Computed values

## CsNaSn2P2 (P-3m1)
optB88-vdW results
net moment: 0.0 μB/atom

## TlSbS2 (P21/m)
DFT-PBE results
net moment: 0.0 μB/atom

## YTe2 (P4/nmm)
vdW-DF-cx results
net moment: 0.0 μB/atom

## LiAcH3 (Pm-3m)
BEEF-vdW results
net moment: 0.0 μB/atom

## NaVWO6 (P1)
DFT (LDA) results
net moment: 0.0 μB/atom

## Ga2GeS4 (P2)
r2SCAN+rVV10 results
net moment: 0.0 μB/atom

## MoSBr (F-43m)
DFT (r2SCAN) results
net moment: 0.0 μB/atom

## Hf2ZrN (Cmmm)
DFT (r2SCAN) results
net moment: 0.0 μB/atom

## Ti2Mn3NiC (P4/mmm)
DFT (r2SCAN) results
net moment: 0.7 μB/atom

## Ac2GeF2 (P-3m1)
DFT (r2SCAN) results
net moment: 0.0 μB/atom

## Na2MgSiS4 (Pc)
DFT (r2SCAN) results
net moment: 0.0 μB/atom

## AgBiSBr2 (Cmcm)
r2SCAN+D4 results
net moment: 0.0 μB/atom

## orthorhombic CdTiO3 (Pnma)
r2SCAN+U results
net moment: 0.0 μB/atom

## Ba2AuBi2 (Imm2)
DFT-PBE results
net moment: 0.0 μB/atom

## Sr2HgAs2 (Pmmn)
r2SCAN+rVV10 results
net moment: 0.0 μB/atom

## Pd2Zn (I4/mmm)
DFT-PBEsol results
net moment: 0.0 μB/atom